cation-deficient wurtzite Zn₀.₆₇Mg₀.₃₃O with 4.17% of cation sites vacant to compensate Ce on 4.17% of cation sites, 0 GPa, one Zn₂₈Mg₁₆Ce₂O₄₈ quasirandom supercell, lowest of the unconstrained ferroelectric switching paths found, 48 formula units
functional: r²SCAN
remark: not checked against measurements
ferroelectric switching barrier: 31.3 meV per formula unit

polar orthorhombic (Pca21) Hf0.5Zr0.5O2 with Ba on 6.25% of the cation sites and Ta on 12.5% of the cation sites, stress-free, one quasi-random Hf13Zr13Ta4Ba2O64 cell, uniform polarization reversal with the polar and spacer layers swapping roles
functional: r²SCAN
remark: not checked against measurements; another path to the same state is lower
ferroelectric switching barrier: 34.0 meV per formula unit

polar orthorhombic (Pca21) Hf0.5Zr0.5O2 with Ca on 6.25% of the cation sites and compensating vacancies on 3.12% of the O sites, (001) film at 0% biaxial strain, one quasi-random Hf15Zr15Ca2O62 cell, lowest unconstrained path found for polarization reversal in 32 formula units
functional: GGA-PBEsol
remark: not checked against measurements; the path passes a structure below both polar states
ferroelectric switching barrier: 28.2 meV per formula unit

Pca2₁ ZrO₂ with 6.25% Ba on cation sites, compensated by vacancies on 3.12% of O sites, (001) layer under equibiaxial strain of 0%, one Zr₃₀Ba₂O₆₂ special quasi-random cell, domain-wall-free switching through Pbcm with oxygen displaced across the cation layers
functional: LDA
remark: not checked against measurements
ferroelectric switching barrier: 116.7 meV per formula unit
energy of the switched state relative to the initial state, with the dopant sites unchanged: 0.1 meV per formula unit
ferroelectric polarization Ps along c, half of the total reversal 2P_s: 59.8 μC cm⁻²

polar orthorhombic (Pca21) Hf0.75Zr0.25O2 with La on 12.5% of the cation sites and compensating vacancies on 3.12% of the O sites, stress-free, one quasi-random Hf21Zr7La4O62 cell, uniform polarization reversal with the polar and spacer layers swapping roles
functional: GGA-PBEsol
remark: not checked against measurements
ferroelectric switching barrier: 86.6 meV per formula unit
energy of the switched state relative to the initial state, with the dopant sites unchanged: 81.2 meV per formula unit
ferroelectric polarization Ps along c, half of the total reversal 2P_s: 39.6 μC cm⁻²

cation-deficient wurtzite Al₀.₇₅Sc₀.₂₅N with 2.08% of cation sites vacant to compensate Zr on 6.25% of cation sites, (0001)-oriented film at -2% biaxial strain, single Al₃₂Sc₁₂Zr₃N₄₈ special quasirandom structure, lowest unconstrained polarization-switching path found for 48 formula units
functional: LDA
remark: not checked against measurements
ferroelectric switching barrier: 69.9 meV per formula unit

Pca2₁ HfO₂ with 12.5% Tm on cation sites, compensated by vacancies on 3.12% of O sites, at zero stress, one Hf₂₈Tm₄O₆₂ SQS realization, spatially uniform switching, roles of polar and spacer layers exchanged
functional: GGA-PBEsol
remark: not checked against measurements
ferroelectric switching barrier: 47.3 meV per formula unit
energy of the switched state relative to the initial state, with the dopant sites unchanged: 38.8 meV per formula unit
ferroelectric polarization Ps along c, half of the total reversal 2P_s: 43.1 μC cm⁻²

Pca2₁ ZrO₂ with 3.12% Be on cation sites, compensated by vacancies on 1.56% of O sites, (111) layer under equibiaxial strain of 0%, one Zr₃₁BeO₆₃ special quasi-random cell, domain-wall-free switching through Pbcm with oxygen displaced across the cation layers
functional: LDA
remark: not checked against measurements
ferroelectric switching barrier: 139.7 meV per formula unit
energy of the switched state relative to the initial state, with the dopant sites unchanged: 10.5 meV per formula unit
ferroelectric polarization Ps along c, half of the total reversal 2P_s: 70.8 μC cm⁻²

polar o-HfO₂ co-doped with cation-site Y (3.12%) and anion-site H (1.56%), cell relaxed to zero stress, single Hf₃₁YO₆₃H SQS, all units switched together via the tetragonal structure
functional: r²SCAN
remark: not checked against measurements
ferroelectric switching barrier: 79.7 meV per formula unit
energy of the switched state relative to the initial state, with the dopant sites unchanged: 6.8 meV per formula unit
ferroelectric polarization Ps along c, half of the total reversal 2P_s: 50.2 μC cm⁻²

wurtzite ZnO with Ca on 25% of the cation sites, (0001) film at -3% biaxial strain, one quasi-random Zn36Ca12O48 cell, uniform polarization reversal through the layered hexagonal structure
functional: HSE06 on r2SCAN+rVV10 geometries
remark: not checked against measurements
ferroelectric switching barrier: 286.7 meV per formula unit

Pca2₁ HfO₂ with 6.25% Lu on cation sites, compensated by vacancies on 1.56% of O sites, Hf₃₀Lu₂O₆₃ SQS (one configuration), (111) film strained biaxially by 0%, collective polarization reversal with role reversal of polar and spacer layers
functional: r²SCAN
remark: not checked against measurements
ferroelectric switching barrier: 66.8 meV per formula unit
energy of the switched state relative to the initial state, with the dopant sites unchanged: 13.0 meV per formula unit
ferroelectric polarization Ps along c, half of the total reversal 2P_s: 48.0 μC cm⁻²

polar orthorhombic (Pca21) ZrO2, (101) film at +2% biaxial strain, uniform polarization reversal through the tetragonal structure
functional: HSE06 on r2SCAN+rVV10 geometries
remark: not checked against measurements
ferroelectric switching barrier: 23.8 meV per formula unit

polar Pca2₁ orthorhombic Hf₀.₅Zr₀.₅O₂, (011)-oriented film at +2% biaxial strain, single Hf₁₆Zr₁₆O₆₄ special quasirandom structure, lowest unconstrained polarization-switching path found for 32 formula units
functional: r²SCAN
remark: not checked against measurements
ferroelectric switching barrier: 25.6 meV per formula unit

Pca2₁ ZrO₂ with 12.5% Sc on cation sites, compensated by vacancies on 3.12% of O sites, Zr₂₈Sc₄O₆₂ SQS (one configuration), (111) film strained biaxially by 0%, collective polarization reversal with role reversal of polar and spacer layers
functional: r²SCAN
remark: not checked against measurements; the polar phase is strongly distorted
ferroelectric switching barrier: 27.8 meV per formula unit
energy of the switched state relative to the initial state, with the dopant sites unchanged: 26.4 meV per formula unit
ferroelectric polarization Ps along c, half of the total reversal 2P_s: 37.1 μC cm⁻²

polar orthorhombic HfO₂ (space group Pca2_1) with 12.5% of the cations replaced by Y and 6.25% by Mo, at zero stress, one Hf₂₆Y₄Mo₂O₆₄ SQS realization, spatially uniform switching, roles of polar and spacer layers exchanged
functional: r²SCAN
remark: not checked against measurements; another path to the same state is lower
ferroelectric switching barrier: 46.2 meV per formula unit

polar orthorhombic (Pca21) Hf0.5Zr0.5O2 with N on 3.12% of the anion sites and compensating vacancies on 1.56% of the O sites, (111) film at 0% biaxial strain, one quasi-random Hf16Zr16O61N2 cell, lowest unconstrained path found for polarization reversal in 32 formula units
functional: LDA
remark: not checked against measurements
ferroelectric switching barrier: 39.4 meV per formula unit

polar orthorhombic (Pca21) Hf0.5Zr0.5O2 with Ta on 12.5% of the cation sites and N on 6.25% of the anion sites, stress-free, one quasi-random Hf14Zr14Ta4O60N4 cell, uniform polarization reversal with oxygen crossing the cation planes, through Pbcm
functional: GGA-PBEsol
remark: not checked against measurements
ferroelectric switching barrier: 136.9 meV per formula unit
energy of the switched state relative to the initial state, with the dopant sites unchanged: 5.3 meV per formula unit
ferroelectric polarization Ps along c, half of the total reversal 2P_s: 66.8 μC cm⁻²

wz-Al₀.₇₅Sc₀.₂₅N:Mg,Si with 4.17% Mg and 4.17% Si as percentages of all cation sites, 0 GPa, one Al₃₂Sc₁₂Si₂Mg₂N₄₈ quasirandom supercell, spatially uniform +P to −P switching through P6_3/mmc
functional: GGA-PBEsol
remark: not checked against measurements
ferroelectric switching barrier: 90.2 meV per formula unit
energy of the switched state relative to the initial state, with the dopant sites unchanged: 8.0 meV per formula unit
ferroelectric polarization Ps along c, half of the total reversal 2P_s: 115.0 μC cm⁻²

wz-AlN:Zn,Hf with 8.33% Zn and 8.33% Hf as percentages of all cation sites, biaxially strained (-1%) (0001) film, single Al₄₀Zn₄Hf₄N₄₈ SQS, coherent polarization reversal through the layered hexagonal phase
functional: GGA-PBEsol
remark: not checked against measurements
ferroelectric switching barrier: 394.0 meV per formula unit
energy of the switched state relative to the initial state, with the dopant sites unchanged: 2.9 meV per formula unit
ferroelectric polarization Ps along c, half of the total reversal 2P_s: 130.1 μC cm⁻²

polar orthorhombic ZrO₂ (space group Pca2_1) with 3.12% of the cations replaced by Ge and 3.12% by Ce, at zero stress, one Zr₃₀GeCeO₆₄ SQS realization, spatially uniform switching, roles of polar and spacer layers exchanged
functional: r2SCAN+rVV10
remark: not checked against measurements
ferroelectric switching barrier: 23.4 meV per formula unit
energy of the switched state relative to the initial state, with the dopant sites unchanged: 1.5 meV per formula unit
ferroelectric polarization Ps along c, half of the total reversal 2P_s: 47.6 μC cm⁻²

polar orthorhombic Hf₀.₅Zr₀.₅O₂ (space group Pca2_1) with 6.25% of the cations replaced by La and 6.25% by Ta, uniform switching through the tetragonal structure, (001) film, ε_biax = -2%, one quasirandom Hf₁₄Zr₁₄La₂Ta₂O₆₄ cell
functional: LDA
remark: not checked against measurements
ferroelectric switching barrier: 32.2 meV per formula unit
energy of the switched state relative to the initial state, with the dopant sites unchanged: -8.5 meV per formula unit
ferroelectric polarization Ps along c, half of the total reversal 2P_s: 57.6 μC cm⁻²

Pca2₁ HfO₂ with 6.25% In on cation sites, compensated by vacancies on 1.56% of O sites, (001) layer under equibiaxial strain of -2%, one Hf₃₀In₂O₆₃ special quasi-random cell, domain-wall-free switching through Pbcm with oxygen displaced across the cation layers
functional: r2SCAN+rVV10
remark: not checked against measurements
ferroelectric switching barrier: 162.1 meV per formula unit
energy of the switched state relative to the initial state, with the dopant sites unchanged: 10.6 meV per formula unit
ferroelectric polarization Ps along c, half of the total reversal 2P_s: 67.6 μC cm⁻²

Pca2₁ ZrO₂ with an uncompensated oxygen-vacancy concentration of 3.12% of the O sublattice, film normal (111), 0% biaxial strain, Zr₃₂O₆₂ supercell, collective polarization reversal through the tetragonal phase
functional: GGA-PBEsol
remark: not checked against measurements
ferroelectric switching barrier: 45.5 meV per formula unit
energy of the switched state relative to the initial state, with the dopant sites unchanged: 0.2 meV per formula unit
ferroelectric polarization Ps along c, half of the total reversal 2P_s: 56.9 μC cm⁻²

Pca2₁ HfO₂ with 6.25% Gd on cation sites, compensated by vacancies on 1.56% of O sites, Hf₃₀Gd₂O₆₃ SQS (one configuration), (111) film strained biaxially by +1%, collective polarization reversal with role reversal of polar and spacer layers
functional: HSE06 on r2SCAN+rVV10 geometries
remark: not checked against measurements; may be too low, as this method's own top may lie elsewhere; another path to the same state is lower
ferroelectric switching barrier: 59.2 meV per formula unit

wz-Al₀.₆₇Sc₀.₃₃N:Mg,Ti with 4.17% Mg and 4.17% Ti as percentages of all cation sites, 0 GPa, one Al₂₈Sc₁₆Ti₂Mg₂N₄₈ quasirandom supercell, spatially uniform +P to −P switching through P6_3/mmc
functional: HSE06 on r2SCAN+rVV10 geometries
remark: not checked against measurements
ferroelectric switching barrier: 52.8 meV per formula unit

polar o-HfO₂ with 6.25% of the cations replaced by La, placed by filling adjacent cation planes normal to its b axis in turn, and 1.56% of the O sites vacant for compensation, stress: 0, cell: Hf₃₀La₂O₆₃, polarization reversal path: lowest found without constraints, formula units switched: 32
functional: HSE06 on r2SCAN+rVV10 geometries
remark: not checked against measurements
ferroelectric switching barrier: 44.8 meV per formula unit

hexagonal wurtzite AlN with 2.08% anion-site P doping, stress: 0, cell: Al₄₈PN₄₇, polarization reversal path: lowest found without constraints, formula units switched: 48
functional: GGA-PBEsol
remark: not checked against measurements
ferroelectric switching barrier: 87.5 meV per formula unit

polar orthorhombic (Pca21) Hf0.5Zr0.5O2 with La on 6.25% of the cation sites and Cl on 3.12% of the anion sites, stress-free, one quasi-random Hf15Zr15La2O62Cl2 cell, lowest unconstrained path found for polarization reversal in 32 formula units
functional: r²SCAN
remark: not checked against measurements
ferroelectric switching barrier: 41.1 meV per formula unit

polar orthorhombic (Pca21) ZrO2 with La on 6.25% of the cation sites and compensating vacancies on 1.56% of the O sites, (111) film at 0% biaxial strain, one quasi-random Zr30La2O63 cell, uniform polarization reversal through the tetragonal structure
functional: r²SCAN
remark: not checked against measurements
ferroelectric switching barrier: 50.2 meV per formula unit
energy of the switched state relative to the initial state, with the dopant sites unchanged: 39.1 meV per formula unit
ferroelectric polarization Ps along c, half of the total reversal 2P_s: 44.0 μC cm⁻²

polar orthorhombic ZrO₂ (space group Pca2_1) with 3.12% of the cations replaced by Ba and 3.12% by Mo, 0 GPa, one Zr₃₀BaMoO₆₄ quasirandom supercell, lowest of the unconstrained ferroelectric switching paths found, 32 formula units
functional: HSE06 on r2SCAN+rVV10 geometries
remark: not checked against measurements
ferroelectric switching barrier: 6.1 meV per formula unit

wz-AlN:B,La with 4.17% B and 4.17% La as percentages of all cation sites, 0 GPa, one Al₄₄B₂La₂N₄₈ quasirandom supercell, spatially uniform +P to −P switching through P6_3/mmc
functional: LDA
remark: not checked against measurements
ferroelectric switching barrier: 267.1 meV per formula unit
energy of the switched state relative to the initial state, with the dopant sites unchanged: -6.6 meV per formula unit
ferroelectric polarization Ps along c, half of the total reversal 2P_s: 135.1 μC cm⁻²

wurtzite ZnO with Cd on 25% of the cation sites, (0001) film at +1% biaxial strain, one quasi-random Zn36Cd12O48 cell, lowest unconstrained path found for polarization reversal in 48 formula units
functional: HSE06 on r2SCAN+rVV10 geometries
remark: not checked against measurements
ferroelectric switching barrier: 47.3 meV per formula unit